Computed values

At the DFT (PBEsol) level, Sc<sub>2</sub>GaN<sub>3</sub> (P-3m1, #164) (-2.4% strain along [11-20], no Poisson relaxation) (remark: without LO-TO splitting) shows a highest zone-center phonon frequency of 669 cm⁻¹.